First-principles data

When Y substituting for Ru in Ru2B3 (P63/mmc) (25% Y) is calculated with r2SCAN, the a-axis length is 2.970 Å, the c lattice constant is 13.74 Å, the average distance from the dopant site to its 7 nearest neighbors is 2.625 Å and the ΔV_atom/V_atom is 12.04 %.